DFT results

hexagonal SiC [P63/mmc] | GFN1-xTB (tight binding) | energy relative to the P3m1 phase: 851.3 meV per atom